| crystal | space group | method | result |
|---|---|---|---|
| tetragonal BaMg2Ge2 | #139 | r²SCAN | unscreened free-carrier plasma energy ħω_p 1.99 eV; energy of the lowest plasmon mode 12.05 eV; solar absorptance αs (opaque) 54 %; VLT (10 nm film) 24 %; bandwidth of hyperbolic dispersion 0.00 eV; average interband dielectric loss factor ε″ over the 800–2500 nm band 13 |
| rhombohedral Fe2Co4GaSi | #166 | r²SCAN | unscreened free-carrier plasma energy ħω_p 5.66 eV; unscreened plasma energy (minimum over polarisation directions) 5.30 eV; energy of the lowest plasmon mode 1.22 eV; width of the transparent region above the plasmon frequency 0.00 eV; solar absorptance αs (opaque) 41 %; VLT (10 nm film) 12 % |